First-principles data

- Fe2Rh8Zn2Sn3Pb (space group I4/mmm): DFT-r2SCAN volume 15.2 Å^3/atom
- Rb2VF2Cl4 (110) (space group C2/m), slab thickness = 16.8 Å: HSEsol calculated E_gap 3.09 eV
- La2FeAlO6 (100) (space group I4/m), slab thickness = 10.8 Å: PBEsol+DMFT (remark: not the ground state) largest screened d-shell local moment in the paramagnetic phase 4.686 μ_B, largest equal-time local magnetic moment of any d shell 4.714 μ_B
- La2NiIn10 (space group I4/mmm): r2SCAN+SOC (remark: doubtful) DOS within ~0.4 eV of EF 0.414 states/eV per atom
- Mn2Fe3Pt2Ni3 (110) (space group P4mm), slab thickness = 5.5 Å: DFT-PBEsol (remark: not the ground state) electron work function 4.82 eV
- Sr2Cu2In2Se3S3 (space group Cm): DFT-PBEsol E_f -0.94 eV per atom
- UFeGe (space group P21/m), Ge-site Si (SiGe) (3-fold site), 1/8 substitution: DFT-PBEsol DOS within ~0.4 eV of EF 1.480 states/eV per atom, spin polarization near the Fermi level 30.55 %, net μ_spin per cell 6.604 μ_B, highest spin moment of any atom 1.369 μ_B
- Ir5Rh4 (001) (space group I4/mmm), slab thickness = 3.8 Å: vdW-DF (remark: doubtful: it includes the strain energy of another functional's geometry) E_surf 2.59 J m-2
- Hf2Te3 (space group R-3), Te-site Se (SeTe), 1/18 substitution: DFT-PBEsol substitutional energy -0.70 eV
- Ba4RhO6 (space group I4/mmm), neutral vacant O site (VO) (next to 1 Rh), periodic cell with 33 atoms: DFT-PBEsol DOS within ~0.4 eV of EF 0.253 states/eV per atom
- ordered Hf0.5Ti0.5Br3 (space group P-31m): HSE06+D3(BJ) (remark: doubtful) highest spin moment of any atom 1.152 μ_B
- VPt7 (100) (space group I4/mmm), slab thickness = 7.8 Å: PET-OMat-S (machine-learned potential) E_surf 2.01 J m-2
- HNiOCl (010) (space group R3m), slab thickness = 6.5 Å: SevenNet-l3i5 (machine-learned potential) E_surf 0.46 J m-2
- NbMo15 (space group Pm-3m), neutral vacant Mo site (VMo) (site 3 of 4), supercell of 32 atoms, under molybdenum-rich conditions: DFT-r2SCAN formation energy 3.51 eV
- SrHN (001) (space group Cmcm), slab thickness = 8.1 Å: HSE06+BSE lowest direct exciton binding energy 1.072 eV, E_opt (first bright exciton) 1.228 eV
- Nb2GaC MAX phase (space group P63/mmc), Si substituting for Ga, 1 in 8: DFT-r2SCAN DOS within ~0.4 eV of EF 0.393 states/eV per atom
- Mg2Th (space group Fd-3m), neutral Mg-on-Th antisite, 24-atom cell, Mg-rich: DFT-r2SCAN formation energy 0.20 eV
- DyCd2 (11-20) (space group P6/mmm), slab thickness = 7.4 Å: DFT-PBEsol (remark: doubtful) DOS within ~0.2 eV of EF 3.001 states/eV per atom
- ordered PbSe0.5Te0.5 (space group P4/nmm), neutral Pb on the Se site (PbSe), 32-atom supercell, referenced to the pure elements: DFT (LDA) (remark: doubtful) formation energy 2.26 eV
- Hf4GeC2P (space group P-6m2): HSEsol calculated E_gap 0.00 eV
- MgLa3Pt2AuIn2 (space group Amm2): DFT-PBEsol Debye temperature from elastic constants 201.4 K
- Ta2Nb2MoP5 (space group P-6m2), neutral Ta self-interstitial (Ta_i), 30-atom supercell, referenced to the pure elements: SevenNet-l3i5 (machine-learned potential) formation energy 6.09 eV
- Fe2Co2Al7 (010) (space group C2/m), slab thickness = 7.4 Å: DFT-r2SCAN (remark: doubtful) E_surf 2.08 J m-2
- Ni5Si2 (010) (space group Cccm), slab thickness = 11.0 Å: DFT (LDA) DOS within ~0.2 eV of EF 0.689 states/eV per atom
- GdCo3Ga2 (space group P6/mmm), neutral vacant Ga site (VGa), periodic cell with 36 atoms: DFT-r2SCAN DOS within ~0.4 eV of EF 0.705 states/eV per atom, spin polarization near the Fermi level -32.86 %, net μ_spin per cell 62.83 μ_B, highest spin moment of any atom 6.901 μ_B
- low-temperature orthorhombic NaCN (001) (space group Pmmn), slab thickness = 9.7 Å: DFT-r2SCAN E_surf 0.49 J m-2
- ordered Hg0.5Zn0.5Se0.25Te0.75 (space group P3m1): DFT-HSE06 electron band mass 0.05 m₀
- Ca4Au3Sb (space group I4/mmm), neutral vacant Sb site (VSb), 32-atom supercell, referenced to the pure elements: DFT-HSE06 (remark: doubtful: it includes the strain energy of another functional's geometry) formation energy 2.10 eV
- Mg13Ag2 (space group P-1): DFT-r2SCAN DOS within ~0.4 eV of EF 0.331 states/eV per atom
- V2Mo13 (space group P-1): DFT-PBEsol DOS within ~0.4 eV of EF 0.570 states/eV per atom, Hill shear modulus 117.1 GPa, VRH Young's modulus 306.9 GPa, Poisson's ratio (Voigt–Reuss–Hill average) 0.311, longitudinal acoustic velocity (polycrystalline average) 6.543 km/s, S-wave velocity of the polycrystalline material 3.428 km/s
- ordered Mg0.25Zn0.25Cd0.25Hg0.25Te (space group I-4): DFT-PBEsol S-wave velocity of the polycrystalline material 1.617 km/s, Debye temperature from elastic constants 169.6 K
- Ga6Te3SeS2 (space group Cm), Ga-site Al (AlGa) (site 4 of 6), 1/18 substitution: DFT (LDA) (remark: doubtful: it includes the strain energy of another functional's geometry) substitutional energy -0.12 eV